First-principles data

When P63/mmc TaS2(0001) on R-3c Ni3C(11-23) is calculated with r²SCAN+rVV10, the separation work is 1.72 J m-2, the shortest interatomic distance across the interface is 2.11 Å and the Φ(TaS₂) − Φ(Ni₃C) is 0.941 eV.
When the LaS(100) [Fm3̄m]/TiTc(100) [Pm3̄m] interface is calculated with r²SCAN+rVV10, the separation work is 2.51 J m-2, the shortest interatomic distance across the interface is 2.44 Å and the Φ(LaS) − Φ(TiTc) is -2.25 eV.
When the SnO₂(101) [P4₂/mnm]/KBrO₃(112̄0) [R3m] interface is calculated with r²SCAN+rVV10, the separation work is 0.917 J m-2, the shortest interatomic distance across the interface is 2.11 Å and the interface dipole is 1.69 eV.
When the SnS₂(0001) [P3̄m1]/6H SiC(0001)B interface is calculated with r²SCAN+rVV10, the separation work is 1.00 J m-2, the shortest interatomic distance across the interface is 1.84 Å and the interface dipole is 1.06 eV.